Formula & Symmetry & Case & Theory & Remark & Log10 of the permeability in atoms/(m s) (100 °C) & Log10 of the permeability in atoms/(m s) (400 °C) & Log10 of the permeability in atoms/(m s) (800 °C) \\
\hline
tungsten carbide & P-6m2 & N hopping between interstitial positions, at rest N takes a site of C and pushes that atom out, in the fastest direction, nearly isotropic, under 1 bar of N2, as if the solution stayed dilute and no compound formed & r2SCAN+rVV10 + harmonic transition-state theory on rescaled r2SCAN geometries and vibrations & not checked against measurements; a lower path may have been missed & -66.7 & -28.7 & -11.0 \\